Calculations on trigonal Li4P2S6 [P-3m1] with DFT-r2SCAN yield a 1D u_rms(Li) at 298 K of 0.160 angstrom, a 1D u_rms(P) at 298 K of 0.086 angstrom and a 1D u_rms(S) at 298 K of 0.103 angstrom.